First-principles data

Y5BiP4 in R-3m, #166 | r2SCAN | C_abs/V of a small sphere in water (400–700 nm) 12 μm²/μm³ | C_abs/V of a small sphere in water (700–1350 nm) 7.1 μm²/μm³
Zn3Te2Se in Cc, #9 | r²SCAN+rVV10 | conduction-band effective mass along b 0.13 m₀ | electron effective mass perpendicular to that direction 0.12 m₀
Na2LiCrF6 in P21/c, #14 | r²SCAN+U | occupation n_3d per Cr atom 3.9 | Cr 3d-band center vs. VBM (occupied states) -2.10 eV | occupation n_2p per F atom 5.7 | F 2p-band center vs. VBM (occupied states) -3.58 eV
Ba2Cu2HfS5 in C2/m, #12 | r2SCAN | shear modulus G 33.6 GPa | modulus of elasticity in tension 84.9 GPa | Poisson's ratio (μ) 0.26 | ρ_calc 5.53 g/cm3 | bulk modulus B 59.6 GPa | universal anisotropy index (5G_V/GR + KV/KR − 6) 0.48
KCu2Cl4 in Fddd | r2SCAN | Curie temperature 49 K | mean-field ordering temperature 74 K | Curie–Weiss θ 74 K | energy span of the magnon dispersion 121 meV
Lu5In3O in I4/mcm, #140 | r2SCAN | C_abs/V of a small sphere in water (400–700 nm) 25 μm²/μm³ | C_abs/V of a small sphere in water (700–1350 nm) 4.2 μm²/μm³
SrAgAuGa2 in Imm2 | r2SCAN | bulk modulus B0 69 GPa
HfZnSi in Pnma, #62 | r2SCAN | hafnium 5d density of states at the Fermi energy per eV per hafnium atom 0.34 | zinc 3d density of states at the Fermi energy per eV per zinc atom 0.007 | silicon 3p density of states at the Fermi energy per eV per silicon atom 0.046
Ba2ZnHfSe5 in Cmc21, #36 | r²SCAN+rVV10 | volume per atom 27.6 A^3/atom
AgZrTiS4 in Imm2, #44 | r2SCAN | modulus of the titanium nuclear quadrupole coupling e²Qq/h 16.2 MHz | Ti NQR frequency ν_NQR (highest line) 3.34 MHz
BaCm2O4 in Pnma, #62 | r2SCAN | total magnetic moment 0.00 μB per formula unit
SrCa3Pt2 in Pmc21 | r2SCAN | worst-axis ρ0λ 38.7 ×10⁻¹⁶ Ω m²
SrRhCuZn in R3m | r2SCAN | bulk modulus B0 63 GPa
RbCrTe2 in R3m, #160 | r²SCAN+rVV10 | total magnetic moment per atom 0.75 μB/atom
V2O3F in Amm2, #38 | r²SCAN+U | conduction-band effective mass along b 1.5 m₀ | me* along c 14 m₀
GaAl5 in P-3m1, #164 | r2SCAN | volume per atom 16.1 A^3/atom